Computed values

Within r²SCAN, Li2PuAsN (I4/mcm) is found to have a hole mass (in the ab plane) of 0.49 m_e and a hole mass (along c) of 3.2 m_e.